Calculated properties

BiAsS [C2/m, no. 12], pressurized to 1 GPa; rVV10 (remark: doubtful); density of electronic states g(E) within roughly 0.2 eV on either side of the Fermi level 0.071 states/eV per atom
Ru5W [P-62m, no. 189]; r²SCAN; phonon contribution to the basal-plane electrical resistivity at 300 K 15.34 μΩ·cm; ρc (phonon-limited, 300 K) 18.12 μΩ·cm; λe-ph 0.456; electron mean free path at 300 K 5.971 nm
nickel gallium sulfide [I-4, no. 82]; GGA-PBEsol; frequency of the lowest Γ-point optical mode (negative values denote imaginary frequencies) 88.66 1/cm
RhAsSe [P213]; HSE; maximum zone-centre phonon frequency ω_max of the modelled cell 290.8 1/cm
Mo2VTa2 [R-3m, no. 166]; PET-MAD-S 1.6 (machine-learned potential); Voigt–Reuss–Hill shear modulus 67.71 GPa; E_Hill 179.4 GPa; C11 257.6 GPa; C12 127.6 GPa; C13 123.5 GPa; C33 268.3 GPa
AlAg [Cmcm, no. 63]; r2SCAN+D3(BJ)-ATM (remark: doubtful); average Fermi velocity 11.21 10⁵ m/s
Li2KP [R3m, no. 160]; GGA-PBEsol; theoretical minimum direct band gap 0.432 eV
ScCsSeTe [R3m, no. 160]; r²SCAN; enthalpy of formation -1.63 eV atom⁻¹
ZnNiAgLa [R3m, no. 160]; PET-OMat-S (machine-learned potential) (remark: without LO-TO splitting); top zone-centre optical mode 185 1/cm
InCoO4 [P21/c, no. 14]; MACE-MPA-0 (machine-learned potential); volume per atom 11.4 Å^3/atom
CuInBi [P63mc]; AM05; enthalpy of formation 0.12 eV atom⁻¹
MgCoRuTa [F-43m, no. 216], constrained to the TaRuCoZn lattice; r²SCAN; mean nearest-neighbor separation 2.603 Å; average distance from the Mg site to its 8 nearest neighbors 2.603 Å